First-principles data

r2SCAN meta-GGA gives Rb2KInI4 in P2/m an atomic volume of 47 Å3/atom. DFT (PBEsol) gives Pb2Zn2S3Se in R-3m a theoretical band gap of 0.0 eV. AM05 predicts that Ti2NbCu in Fm-3m (cell parameters taken from Ti2NbPd) has a DOS near EF (about ±0.2 eV) of 0.958 states/eV per atom and a Fermi velocity averaged over the Fermi surface of 2.659 10⁵ m/s. vdW-DF3-opt2 predicts that Sr2Ru2NiIrAs4 in C222 (ε_biax = -3.6% in the (010) plane) has an atomic volume of 19 Å3/atom. DFT (PBEsol) gives NaIn2GaBr4 in P2/m (cell parameters taken from NaIn2GaI4) a theoretical band gap of 1.7 eV. DFT (PBEsol) gives BaSc2Ag3 in P4/mmm (remark: without LO-TO splitting) a highest optical phonon frequency at Γ of 200 cm-1. MS2 predicts that NaZnAs in P63/mmc has a theoretical band gap of 0.7 eV. r2SCAN meta-GGA gives CuAlTe2 in I-42d a lowest zone-centre optic mode frequency (negative when imaginary) of 61.21 cm-1, an average κL at 300 K of 10.14 W/(m·K), a lattice contribution to the thermal conductivity normal to the c axis at 300 K of 10.13 W/(m·K), a lattice contribution to the c-axis thermal conductivity at 300 K of 10.17 W/(m·K) and an average lattice thermal conductivity of the isotopically pure crystal at 300 K of 10.40 W/(m·K). As measured, CuAlTe2 (I-42d) has a thermal conductivity of 0.0325 W/(cm K) (chalcopyrite) and a thermal conductivity of 0.032 W/(cm K), or 3.2 W/(m K) (chalcopyrite).